First-principles data

[r²SCAN ΔSCF on r²SCAN+rVV10 geometries] bare Co(0001) surface, surface Co atom (bonded to 9 Co, and to Mo of the adsorbate; 0.2 Å below the adsorbate-free surface's top heavy atom) beside reacted MoCl5 (split into Cl4Mo (on Co) and Cl (on Co)), surface coverage 1.19 nm⁻² (remark: its lab check passed, but had no case like this; its calibration, in a metal, may not carry over; other products may be lower; about the mean of a spin-split line): cobalt 2p3/2 electron binding energy below the Fermi level after calibration against a single experimental peak = 778.58 eV